Simulation summary

the reaction Ru(EtCp)(dmpd)* + H* → Ru(dmpd)* + EtCpH* on Ru(0001), EtCpH: 1-ethylcyclopentadiene, dmpd: 2,4-dimethylpentadienyl by harmonic transition-state theory on RPBE//rev-vdW-DF2 (remark: an adsorbed state has a lower form, perhaps behind a barrier; the path may rise further; only an estimate, as no saddle converged) => log10 of the forward rate constant in site⁻¹ s⁻¹ at 200 °C and unit coverages -2.3, log10 of the forward rate constant in site⁻¹ s⁻¹ at 300 °C and unit coverages 0.0, log10 of the forward rate constant in site⁻¹ s⁻¹ at 400 °C and unit coverages 1.7
reaction of adsorbed Cp with adsorbed atomic O to form adsorbed cyclo[CCHCHCHCH] and adsorbed OH on Mo(321) by harmonic transition-state theory on r2SCAN+rVV10//rev-vdW-DF2 (remark: the same calculation in rev-vdW-DF2 missed its lab check on barriers) => log10 of the forward rate constant in site⁻¹ s⁻¹ at 200 °C and unit coverages 0.5, log10 of the forward rate constant in site⁻¹ s⁻¹ at 300 °C and unit coverages 2.7, log10 of the forward rate constant in site⁻¹ s⁻¹ at 400 °C and unit coverages 4.2, log₁₀(k_−1/s⁻¹), reverse step, per site with θ = 1 for each reacting adsorbate, T = 300 °C 7.1